DFT results

Task: estimate the r²SCAN+rVV10 result for Bi2GeSe4 (space group R-3m, No. 166).
Answer: volumetric mass density 7.08 g/cm³, energy relative to the most stable decomposition products 27 meV per atom and cohesive energy per atom 3.21 eV atom⁻¹

Q: What does r²SCAN+rVV10 give for NbSbSe4 (space group P-1, No. 2)?
A: The total magnetic moment per atom is 0.00 μ_B/atom.

Task: estimate the hybrid DFT (HSE06) result for HgZn2In4Se9 (space group C2, No. 5).
Answer: calculated bandgap energy 1.69 eV

Q: What does PBEsol+DMFT at 600 K give for Mn2Zr3O8 (space group P4332, No. 212) (double counting: following, bands: pbesol, kelvin: 600)?
A: The minimum of the magnetic-ion character at the VBM and at the CBM (DMFT, 0 if gapless or if the gap is set by a wide band) is 6 % and the mean long-time local moment on manganese in dynamical mean-field theory is 4.82 μ_B.

Task: estimate the DFT (r2SCAN) result for Ge2C (space group P42/ncm, No. 138).
Answer: total magnetic moment per atom 0.00 μ_B/atom

Task: estimate the derived from G0W0 from HSE06 result for ordered Hg0.2Cd0.8Te (space group R3m, No. 160).
Answer: band gap increase from HSE06 to G0W0 0.27 eV

Q: What does DFT (r2SCAN) give for the (110) surface of BaSb2Te4 (space group P21/c)?
A: The surface energy per unit area is 0.28 J m-2.

Q: What does r²SCAN+U give for NiInO3 (space group R3, No. 146)?
A: The total magnetic moment per atom is 0.00 μ_B/atom.